crystal  case  functional  H-Al Mayer bond order (additional bond between the two reactants)  total Hirshfeld charge on the first reactant's atoms [e]
the reactant complex of the gas-phase ligand exchange TiH3I + AlH3 → TiH4 + AlH2I  singlet  ωB97X-D3(BJ)  0.59  -0.17